First-principles data

When a neutral Mo vacancy (site 2 of 2) in W3Mo4 in I4/mmm (35-atom cell) is calculated with SCAN, the DOS near E<sub>F</sub> (about ±0.4 eV) is 0.529 states/eV per atom.

When a neutral Cu vacancy (V<sub>Cu</sub>) in CuFe<sub>2</sub>Ge<sub>2</sub> in Pmma (30-atom supercell, elemental reference states) is calculated with hybrid DFT (HSE06) (remark: doubtful: it includes the strain energy of another functional's geometry), the E<sub>f</sub> is 0.31 eV.

We ran DFT (PBEsol) on CoNiCu<sub>3</sub>Al<sub>5</sub> in P4mm and found that its lowest ω<sub>opt</sub>(Γ) (< 0 if imaginary) is 88.90 cm^-1.

We ran hybrid DFT (HSE06) on the (010) surface of Cs4IrO4 in C2/m (6.7 Å film) and found that its electron affinity χ is 0.66 eV.